Calculations on a surface Hf atom (bonded to 6 O, and to Br of the adsorbate; 3.1 Å below the adsorbate-free surface's top heavy atom) beside reacted SiBr4 (split into Br3Si (on O) and Br (on Hf)) on amorphous HfO2 surface at a coverage of 6.7 OH per nm² (adsorption density 0.84 nm⁻²) with r2SCAN ΔSCF on r2SCAN+rVV10 geometries (remark: its lab check passed, but had no case like this; one small patch, and a learned potential made the glass; its calibration, in a metal, may not carry over; other products may be lower; less sure for a transition metal in a compound) yield a BE(Hf 4f7/2) relative to E_vac of the surface prior to adsorption (single-line experimental calibration) of 21.07 eV.